With LAK + Boltzmann transport, we obtain for fcc Cu(110) dosed at random with Cl to 3.7 atoms/nm² and then annealed (mean of 2 samples, 108 Å² surface cell) (remark: the same calculation in r2SCAN missed its lab check) a 1 - p (0 for a specular surface) of 0.347, a one surface's contribution to (ρ − ρ0)d in a thick film, averaged over all current directions of 4.57 μΩ cm nm, a dρ/d(1/t) per surface in the thick-film limit, J ∥ [11̄0] of 4.52 μΩ cm nm and a dρ/d(1/t) per surface in the thick-film limit, J ∥ [001] of 4.63 μΩ cm nm.
With LAK + Boltzmann transport, we obtain for Si-terminated fluorite CoSi2(111) with a flat, clean surface (cut with its top layer 0.77 Å above the next (Co) layer, primitive surface cell) (remark: the same calculation in r2SCAN missed its lab check on pure metals) a 1 - p (0 for a specular surface) of 0.293, a slope of film resistivity versus inverse thickness per surface, thick-film limit of 5.57 μΩ cm nm, a complement of the specularity parameter, 1 - p, before structural relaxation (0 for specular scattering) of 0.297 and a Δρ·d per surface, thick-film limit, p = 0 of 19.05 μΩ cm nm.
Calculations on fcc Ir(111) roughened by a compact island of about half a monolayer of its own atoms (102 Å² surface cell) with LAK + Boltzmann transport (remark: the same calculation in r2SCAN missed its lab check) yield a 1 - p (0 for a specular surface) of 0.831 and a slope of film resistivity versus inverse thickness per surface, thick-film limit of 4.92 μΩ cm nm.
With LAK + Boltzmann transport, we obtain for bcc W(100) roughened by 0.5 monolayer of its own atoms on random lattice sites (mean of 2 samples, 161 Å² surface cell) (remark: the same calculation in r2SCAN missed its lab check; the bare face reconstructs in this cell) a 1 - p (0 for a specular surface) of 0.841 and a slope of film resistivity versus inverse thickness per surface, thick-film limit of 19.28 μΩ cm nm.
Calculations on hcp ruthenium (0001) surface with 4.0 oxygen atoms per square nanometer, deposited at random sites and annealed (mean of 2 samples, 101 Å² surface cell) with r2SCAN + Boltzmann transport (remark: this method missed its lab check; the samples are probably one ordered structure) yield a 1 - p (0 for a specular surface) of 0.686 and a slope of film resistivity versus inverse thickness per surface, thick-film limit of 4.90 μΩ cm nm.
With PBEsol + Boltzmann transport, we obtain for Mo(211) (bcc) + 8.2 at./nm² C (random deposition + anneal) (mean of 2 samples, 146 Å² surface cell) (remark: the same calculation in r2SCAN missed its lab check) a 1 - p (0 for a specular surface) of 0.779, a one surface's contribution to (ρ − ρ0)d in a thick film, averaged over all current directions of 8.67 μΩ cm nm, a dρ/d(1/t) per surface in the thick-film limit, J ∥ [11̄1̄] of 7.66 μΩ cm nm and a dρ/d(1/t) per surface in the thick-film limit, J ∥ [011̄] of 9.68 μΩ cm nm.
With LAK + Boltzmann transport, we obtain for L10 TiAl(111) with one adsorbed N atom per cell (111 Å² surface cell) (remark: the same calculation in r2SCAN missed its lab check on pure metals) a 1 - p (0 for a specular surface) of 0.877, a one surface's contribution to (ρ − ρ0)d in a thick film, averaged over all current directions of 15.98 μΩ cm nm, a dρ/d(1/t) per surface in the thick-film limit, J ∥ [11̄0] of 12.53 μΩ cm nm, a dρ/d(1/t) per surface in the thick-film limit, J ∥ [112̄] of 19.42 μΩ cm nm, a diffuse scattering cross section per defect of 7.7 Å² and a defect-induced increase in the resistivity-thickness product, scaled to a defect density of 1 nm⁻² of 1.40 μΩ cm nm.
With PBEsol + Boltzmann transport, we obtain for bcc Mo(100) capped with a thin melt-quenched SiC layer (layer of 44 atoms per nm², mean of 2 samples, 159 Å² surface cell) (remark: the same calculation in r2SCAN missed its lab check; a learned potential made the layer; the bare face reconstructs in this cell) a 1 - p (0 for a specular surface) of 0.594 and a slope of film resistivity versus inverse thickness per surface, thick-film limit of 7.28 μΩ cm nm.